1. W3MoSi8 (Cmmm, orthorhombic), Ge dopant on a Si site (next to 1 Mo, 5 Si and 4 W), 12.5% Ge doping: LAK density of states within about 0.4 eV of the Fermi level 0.103 states/eV per atom
2. TaSnS3Se (P3m1, trigonal), Cl dopant on a S site (site 2 of 3), 1 out of 12: rev-vdW-DF2 density of states within about 0.4 eV of the Fermi level 0.425 states/eV per atom
3. Sc2Ti2BiSb (I4mm, tetragonal): HSE density of states within about 0.4 eV of the Fermi level 0.842 states/eV per atom
4. Fe5Co3B8 (Cm, monoclinic), Pd dopant on a Co site (site 1 of 2), 1 out of 6: r²SCAN (remark: doubtful) density of states within about 0.4 eV of the Fermi level 0.536 states/eV per atom, spin polarisation near the Fermi level -28.56 %, net spin moment of the cell 16.43 μB, largest spin moment on one atom 2.230 μB